We ran r2SCAN+U+rVV10 and HSE06 on NiCo3O8 (space group R-3m) and found that its high-frequency relative permittivity is 8.31, its vibrational part of the static dielectric constant is 3.30, its refractive index (RI) is 2.88, its n_max − n_min is 1.484, its below-bandgap Fresnel reflectance is 0.235 and its electronic polarizability α_e is 20.0 Å³ per formula unit.

We ran DFT-r2SCAN on BaGd2O4 (space group Fd-3m) and found that its upper limit of the phonon spectrum is 545 cm⁻¹, its ⟨ω_ph⟩ is 256 cm⁻¹, its equivalent Debye temperature for the first phonon frequency moment is 490 K, its max. phononic bandgap width is 72 cm⁻¹, its zero-point energy correction is 47.5 meV per atom and its constant-volume specific heat capacity at 298 K is 0.291 kJ/(kg K).

When SbP3O9 (space group Cc) is calculated with DFT-r2SCAN, the maximum effective transverse piezoelectric stress constant of a clamped thin film is 0.59 C m⁻² and the maximum energy harvesting figure of merit is 3.5 GPa.

We ran r2SCAN with spin–orbit coupling on conduction electrons in Ga2GeTe (space group I-42d) (remark: The undoped crystal's own electrons and holes change the coefficient by 10 μV/K or more up to 10¹⁸ per cm³ at 900 K, and the second set's often at heavier doping and lower temperature too. Those values hang on the gap, and on giving electrons and holes the same relaxation time. r2SCAN usually makes a gap too narrow. HSE06 gives these bands a gap of 1.00 eV) and found that its largest ratio of power factor to scattering time at room temperature with a thermopower of at least 100 μV/K in magnitude is 14 ×10¹⁰ W/(m K² s) and its largest ratio of power factor to scattering time at 600 K with a thermopower of at least 100 μV/K in magnitude is 46 ×10¹⁰ W/(m K² s).